We ran GGA-PBEsol on the (100) surface of Ca2MgNi2 [Immm] (10.3 Å film) and found that its surface energy is 1.03 J/m².
When the (100) surface of Zn2In3 [P4/mbm] (10.8 Å film) is calculated with vdW-DF3-opt2 (remark: doubtful), the density of states within about 0.2 eV of the Fermi level is 0.483 states/eV per atom.